Formula & Symmetry & System & Method & Remark & Result \\
\hline
arsenic monosulfide (AsS) & #12 & Sb dopant on a S site, 1/24 substitution & LDA & - & density of states within about 0.4 eV of the Fermi level 0.132 states/eV per atom \\
CaRuCoSi2 & I-4m2 & - & r²SCAN & - & density of states within about 0.4 eV of the Fermi level 0.470 states/eV per atom \\
RuRh$_2$Pt & #119 & - & r2SCAN+SOC & - & density of states within about 0.4 eV of the Fermi level 1.190 states/eV per atom \\
Pt$_3$Pd$_3$GeSi$_2$ & #143 & neutral Pt antisite on the Pd site, 27-site supercell & HSE & - & density of states within about 0.4 eV of the Fermi level 0.157 states/eV per atom \\
MnSnIn$_4$S$_8$ & #160 & neutral S self-interstitial, 28-site supercell & LDA & not the ground state & density of states within about 0.4 eV of the Fermi level 0.268 states/eV per atom; spin polarisation near the Fermi level -65.68 %; net spin moment of the cell 3.902 μB; largest spin moment on one atom 2.229 μB \\
D022 VPt3 & I4/mmm & Zr substituting for Pt (site 2 of 2), 1 in 27 & r2SCAN+D3(BJ)-ATM & - & density of states within about 0.4 eV of the Fermi level 0.771 states/eV per atom; spin polarisation near the Fermi level 41.55 %; net spin moment of the cell 10.67 μB; largest spin moment on one atom 1.548 μB \\
Co$_8$Ni & #139 & neutral C in an interstitial position, 27-site supercell & SCAN+rVV10 & - & density of states within about 0.4 eV of the Fermi level 0.834 states/eV per atom; spin polarisation near the Fermi level -64.83 %; net spin moment of the cell 43.33 μB; largest spin moment on one atom 1.906 μB \\
WMo11 & Immm & neutral W-on-Mo antisite (site 2 of 5), 24-atom cell & mBEEF & - & density of states within about 0.4 eV of the Fermi level 0.596 states/eV per atom \\
MoNiAu$_2$ & #99 & neutral Mo vacancy, 32-site supercell & HSE & - & density of states within about 0.4 eV of the Fermi level 0.507 states/eV per atom \\
Pd$_5$In$_2$Ge & #55 & - & HSE & - & density of states within about 0.4 eV of the Fermi level 0.283 states/eV per atom \\
Zr$_3$IrRh$_2$Zn$_3$ & #157 & neutral N in an interstitial position, 27-site supercell & HSE & - & density of states within about 0.4 eV of the Fermi level 0.530 states/eV per atom \\
BaSc$_2$Pt$_2$ & #139 & neutral Sc antisite on the Ba site, 25-site supercell & r²SCAN & - & density of states within about 0.4 eV of the Fermi level 0.864 states/eV per atom \\
Nb$_3$WMo$_2$ & #65 & - & GGA-PBEsol & - & density of states within about 0.4 eV of the Fermi level 0.682 states/eV per atom \\
Rb$_4$Fe$_2$S$_5$ & #2 & neutral Cu in an interstitial position, 44-site supercell & GGA-PBEsol & not the ground state; doubtful & density of states within about 0.4 eV of the Fermi level 0.364 states/eV per atom; spin polarisation near the Fermi level 34.79 %; net spin moment of the cell 22.81 μB; largest spin moment on one atom 3.133 μB \\
Mg$_7$Al & #139 & - & GGA-PBEsol & doubtful & density of states within about 0.4 eV of the Fermi level 0.451 states/eV per atom \\
ScPdGa$_4$ & #11 & Pb dopant on a Ga site (10-fold site), 1/16 substitution & GGA-PBEsol & - & density of states within about 0.4 eV of the Fermi level 0.336 states/eV per atom \\
Sr$_8$Sb$_5$Te & #82 & neutral Sb vacancy (site 2 of 2), 28-site supercell & GAM & - & density of states within about 0.4 eV of the Fermi level 0.173 states/eV per atom \\
Ni$_2$AuAgPb$_4$ & #10 & - & SOGGA & - & density of states within about 0.4 eV of the Fermi level 0.590 states/eV per atom \\
Zr2TiC & P-6m2 & P substituting for C, 1 in 8 & MS-B86bl & doubtful: the average over energy may be far from the value at the Fermi level itself, and can even change the other way & density of states within about 0.4 eV of the Fermi level 0.841 states/eV per atom \\
Ag$_3$Te$_2$ & #3 & Au dopant on an Ag site (10-fold site), 1/18 substitution & HSE & - & density of states within about 0.4 eV of the Fermi level 0.408 states/eV per atom \\
Y$_6$Ga$_6$Se$_2$S & #12 & - & r²SCAN & - & density of states within about 0.4 eV of the Fermi level 0.218 states/eV per atom; energy of mixing from Y2Ga2Se and Y2Ga2S in the R-3m structure 3.177 meV/atom \\
Mg$_4$Co & #87 & - & SOGGA & - & density of states within about 0.4 eV of the Fermi level 0.569 states/eV per atom \\
TiAu$_4$Zn$_3$ & #123 & Cu dopant on an Au site, 1/16 substitution & GGA-PBEsol & - & density of states within about 0.4 eV of the Fermi level 0.494 states/eV per atom \\
ScHf$_3$Pt$_{12}$ & #123 & neutral Hf antisite on the Pt site (site 1 of 5), 32-site supercell & r²SCAN & - & density of states within about 0.4 eV of the Fermi level 0.263 states/eV per atom \\